| Compound | Space group | Case | Theory | Ionization energy [eV] |
|---|---|---|---|---|
| sodium bismuth sulfide (NaBiS2) | #43 | (1 0 0)-oriented surface, 10.2-Å-thick slab | DFT-LDA | 4.92 |